| formula | symmetry | system | method | remark | net magnetic moment μ [Bohr magnetons per atom] | experimental value |
|---|---|---|---|---|---|---|
| Fe2CoMn | #160 | -0.5% (0001) biaxial strain | GGA-PBE | doubtful | 0.91 | - |
| Co3Ni5B4 | #38 | -3% (001) biaxial strain | rSCAN | - | 0.40 | - |
| CoFePt6 | #139 | - | GGA-PBEsol | - | 0.00 | - |
| ZnFeNiO4 | Imma | -1% biaxial strain in the (100) plane | GGA-PBE | - | 0.00 | - |
| TiCr2NbO8 | Cmmm | - | GGA-PBEsol | - | 0.42 | - |
| VNbSe4 | - | sheet | GGA-PBEsol | - | 0.20 | - |
| MoCrSb4 | #3 | in the unit cell of MoCrBi4 | GGA-PBEsol | - | 0.00 | - |
| VW2NbS8 | Pmm2 | +2% uniaxial strain along [100], other dimensions held | GGA-PBE | - | 0.12 | - |
| CoNi3 | #194 | - | SCAN | - | 1.02 | Co0.25Ni0.75 (alloy, fcc, Fm-3m): saturation moment per atom 0.876 μB (298 K) |
| TlSbVO4 | P4322 | - | PBE+U | - | 0.00 | - |
| Mn3Sn | #139 | - | rSCAN | - | 0.28 | - |
| AgMnAs | #129 | - | GGA-PBE | - | 0.00 | - |